DFT results

Q: What does DD-r²SCAN give for Re substituting for Si (Re<sub>Si</sub>) in β-Si<sub>3</sub>N<sub>4</sub> (overall spin moment 2 μB when the defect charge is -5, 1 μB when it is -6) (remark: an unsure charge correction)?
A: The ε(5-/6-) − E<sub>v</sub> is 6.21 eV and the E<sub>c</sub> − ε(5-/6-) is 0.74 eV.

Task: estimate the RPBE//rev-vdW-DF2 result for the surface reaction CH<sub>2</sub>C(CH<sub>2</sub>)CHO* + O* ⟶ CH<sub>2</sub>C(CH<sub>2</sub>)CO* + OH* on the Ru(0001) slab.
Answer: energy barrier measured from the isolated adsorbed reactants 1.55 eV

Q: What does PBEsol ΔSCF on r²SCAN+rVV10 geometries give for a surface W atom (bonded to 10 W, and to O of the adsorbate; 0.1 Å above the adsorbate-free surface's top heavy atom) beside intact adsorbed BuOH on bare (110)-oriented tungsten surface (areal coverage of 0.88 per square nanometer) (remark: its lab check passed, but had no case like this)?
A: The binding energy of the W 4f7/2 photoemission line (zero at the Fermi level, calibrated using one measured line) is 31.44 eV and the tungsten 4f7/2 core-electron binding energy shift (ΔCEBE) from the same level in the substrate is 0.05 eV.

Q: What does DFT-r2SCAN give for sigma-5 (210)[001] symmetric tilt grain boundary in fcc Cu with Ge impurity (solute at the most compressed Cu site of the GB, 1 atom per 0.86 nm²) (remark: this method missed its lab check)?
A: The segregation energy from substitutional solution in bulk copper (negative when the solute is bound) is 0.02 eV.

Q: What does r²SCAN+rVV10 give for cerium-doped HfO<sub>2</sub> in the polar Pca2_1 phase, Ce on 6.25% of cation sites (ε<sub>biax</sub> = -1%, (001) film, one Hf<sub>30</sub>Ce<sub>2</sub>O<sub>64</sub> SQS, monodomain, axes: 1 long, 3 along P (P = 0 in fluorite))?
A: The clamped-ion piezoelectric coefficient e33 is 0.65 C/m2, the e33, ionic part is -1.85 C/m2 and the C33 (clamped-ion) is 455 GPa.

Task: estimate the a collision-limit estimate on ωB97M(2)//PBE0-D3(BJ) with Lindemann falloff result for the gas-phase reaction TiF4 → TiF3 + F (remark: not checked against measurements).
Answer: decadic logarithm of the maximum rate coefficient in s⁻¹ at 300 °C in 100 Pa of N<sub>2</sub> -33.2

Q: What does harmonic transition-state theory on r²SCAN+rVV10//rev-vdW-DF2 give for the reaction SiO* → O* + Si* on Ni/Si-terminated NiSi(111) (remark: the same calculation in rev-vdW-DF2 missed its lab check on barriers)?
A: The log10 of the forward rate constant in s⁻¹ at 200 °C is -1.6, the log10 of the forward rate constant in s⁻¹ at 300 °C is 1.1, the log10 of the forward rate constant in s⁻¹ at 400 °C is 2.9, the log10 of the backward rate constant in site⁻¹ s⁻¹ at 300 °C and unit coverages is -0.3 and the reactive sticking coefficient at 300 °C (log10) is 0.0.

Task: estimate the ωB97M-V without VV10//ωB97X-D3(BJ) result for gaseous GaHI2 (name: hydridodiiodogallium).
Answer: permanent dipole moment 1.04 D

Task: estimate the DFT-r2SCAN result for an O atom (bonded to 1 Ga and 2 Zn at 1.78 to 1.93 Å) in amorphous phase of In-Ga-Zn-O with 1:1:4 cation stoichiometry (no defects, quench #4) (remark: such values missed their lab check; a learned potential made the glass).
Answer: ¹⁷O QCC (C_Q) 4.85 MHz and electric-field-gradient (EFG) asymmetry η 0.85

Q: What does B2GP-PLYP-D3(BJ)//ωB97X-D3(BJ) give for the gas-phase dissociative ionization e⁻ + WCl5(NCMe) → WCl4(NCMe)⁺ + Cl + 2 e⁻ (NCMe: acetonitrile) (remark: not checked against measurements)?
A: The thermochemical threshold at 0 K is 9.93 eV.

Q: What does r²SCAN-D4//PBE0-D3(BJ) give for the gas-phase reaction Co(hfac)2 + H2O → Co(OH)(hfac) + Hhfac (hfac: hexafluoroacetylacetonato) (remark: not checked against measurements)?
A: The reaction enthalpy change, ΔH<sub>rxn</sub> (298 K) is 132.6 kJ mol⁻¹.

Task: estimate the DFT-HSE06 result for Pca2_1 ZrO<sub>2</sub>:(Y,Ce) with 12.5% Y and 6.25% Ce on the cation sublattice and 3.12% charge-compensating V_O on the O sublattice (zero stress, single Zr<sub>26</sub>Y<sub>4</sub>Ce<sub>2</sub>O<sub>62</sub> SQS, single domain, axis 1 ∥ long axis, axis 3 ∥ P (fluorite reference)) (remark: not checked against measurements; the polar phase is strongly distorted).
Answer: stiffness matrix element C44 65 GPa, stiffness matrix element C55 58 GPa and stiffness matrix element C66 79 GPa

Q: What does HSE06 on r²SCAN geometries give for the recoil ejection of OH from the surface of hydroxylated α-Al2O3(1-102), with 4.1 terminal OH and 4.1 bridging OH per nm² (recoil group: whole OH, direction: outward normal, surface attachment: 1 O-Al bond, depth of group's O below highest atom: 0.75 Å, cell: 1.22 nm², temperature: 0 K) (remark: not checked against measurements)?
A: The energy required to fully detach neutral OH without re-optimisation of either fragment is 6.08 eV.

Task: estimate the optB88-vdW//PBE0-D3(BJ) result for the gas-phase reaction SiH3N(C(CH3)(NCH(CH3)2))(CH(CH3)2) → CH3CH(CH3)NC(CH3)NC(CH3)CH3 + SiH4 (remark: the same calculation in ωB97M-V missed its lab check on main-group barriers).
Answer: enthalpy barrier at 298 K for one step 194.8 kJ mol⁻¹

Q: What does a collision-limit estimate on PBE0-D3(BJ) give for the gas-phase reaction SbH2Ph → SbH2 + Ph (remark: not checked against measurements)?
A: The upper-limit estimate of log10(k<sub>∞</sub> / s⁻¹) at T = 200 °C is -12.2, the upper-limit estimate of log10(k<sub>∞</sub> / s⁻¹) at T = 300 °C is -7.0 and the upper-limit estimate of log10(k<sub>∞</sub> / s⁻¹) at T = 400 °C is -3.3.

Q: What does DFT (LDA) give for wz-AlN:Zn,Zr with 12.5% Zn and 12.5% Zr as percentages of all cation sites (zero external stress, random alloy modelled by one Al<sub>36</sub>Zn<sub>6</sub>Zr<sub>6</sub>N<sub>48</sub> SQS) (remark: the same calculation in r2SCAN+rVV10 missed its lab check)?
A: The electromechanical coupling coefficient k_t² is 14.4 %.

Task: estimate the PBE0-D3(BJ) result for the gas-phase reaction Ti(nPr)Cl3 → TiCl3 + nPr.
Answer: R(Ti-C_LG) in the reactant, LG = leaving group 2.019 Å, sum of Wiberg-Mayer bond orders to the leaving ligand 0.94, relaxed force constant of the bond that breaks 208 N/m, QTAIM charge of the leaving ligand in the reactant -0.29 e and vertical bond dissociation energy, electronic energy only 251 kJ mol⁻¹

Q: What does DFT-r2SCAN give for a Zn atom (bonded to 5 O; to 4 O without the defect; 3.46 Å from the defect) at interstitial H (charge -1; as H on metal; nearest metals Zn at 1.7 Å, In at 1.9 Å, Zn at 2.7 Å, In at 2.9 Å and Ga at 3.3 Å) in InGaZnO<sub>4</sub> (amorphous) (remark: such values missed their lab check; a learned potential made the glass; usually not the lowest form at this charge; includes a lasting rearrangement of the glass; the sign means little, as η is near 1)?
A: The electric quadrupole interaction constant C_Q(⁶⁷Zn) is 12.4 MHz and the electric-field-gradient (EFG) asymmetry η is 0.99.

Q: What does DFT-HSE06 give for interstitial H near the SiO<sub>2</sub>/GaN interfaces on both polar faces (3.6 Å into the amorphous SiO2 from interface 2, the N face, (000-1), of GaN against SiO2, bonded to 1 O at charge +1, bonded to 1 Ga at charge -1, Fermi level at the VBM of GaN, against H2 molecules) (remark: one site in one model; includes a wider rearrangement of the stack; not checked against measurements)?
A: The E<sub>f</sub> (q = -1) is 3.42 eV.

Task: estimate the HSE06 on r²SCAN geometries result for a Ga atom (bonded to 4 O; 3.38 Å from the defect) at interstitial H (charge -1; as H on metal; nearest metals Ga at 1.6 Å, Zn at 2.5 Å, Ga at 2.7 Å, In at 2.9 Å and In at 3.3 Å) in amorphous phase of In-Ga-Zn-O with 1:4:1 cation stoichiometry (remark: such values missed their lab check; a learned potential made the glass; usually not the lowest form at this charge).
Answer: ⁷¹Ga QCC (C_Q) 21.0 MHz

Q: What does DFT-r2SCAN give for Ta<sub>2</sub>Si (#140)?
A: The lattice constant a is 6.166 Å and the lattice parameter c is 5.0513 Å.
Experimentally, it has a = 6.1 Å (tetragonal).

Task: estimate the LC-ωPBE-D3(BJ)/SMD//B3LYP-D4 with no outer waters result for the aqueous conversion of [WO(C4H4O5)(OH)2] (distorted octahedral, singlet, ligand bound by 1 alcohol O and 2 carboxyl O, protonated at carboxyl O) to [WO(C4H4O5)(OH)2(H2O)] (octahedral, singlet, ligand bound by 1 alcohol O and 1 carboxyl O, protonated at carboxyl O) (balanced by liquid water; ligand, in any protonation state: L-malate) (remark: not checked against measurements).
Answer: ΔG⦵ at 25 °C 9.1 kJ mol⁻¹

Q: What does unimolecular rate theory on ωB97M(2)//PBE0-D3(BJ) give for gaseous Cu(dmap)2 (10 Pa in 100 Pa of N2, dmap: 1-dimethylamino-2-propoxide) (remark: the same calculation in ωB97M-V missed its lab check on main-group rates)?
A: The base-10 logarithm of the total one-step unimolecular dissociation rate in s⁻¹ at 100 °C is -7.7, the base-10 logarithm of the total one-step unimolecular dissociation rate in s⁻¹ at 200 °C is -3.2, the base-10 logarithm of the total one-step unimolecular dissociation rate in s⁻¹ at 300 °C is -0.2, the base-10 logarithm of the total one-step unimolecular dissociation rate in s⁻¹ at 400 °C is 1.9 and the temperature where the summed rate of all one-step unimolecular decomposition channels equals 0.01 s⁻¹ is 235 °C.

Task: estimate the PBE0-D3(BJ) result for gaseous Nb(NtBu)(OtBu)3.
Answer: dipole moment μ 1.40 D, highest occupied molecular orbital eigenvalue, ε<sub>HOMO</sub> -6.91 eV, computed energy difference between the LUMO and the HOMO 6.62 eV, ZPVE 1323.0 kJ mol⁻¹, S°_298 754 J/(mol K) and harmonic frequency of the mode with the highest IR intensity 1023 cm⁻¹